Calculated properties

Compound	Space group	Functional	Lattice constant a [Å]	Lattice constant b [Å]	Lattice constant c [Å]	Density [g/cm³]	Mean distance to the nearest neighbour [Å]	Β of the conventional cell [°]
Nb2AsP	Pc	r²SCAN	4.809	4.809	6.281	7.218	2.566	112.5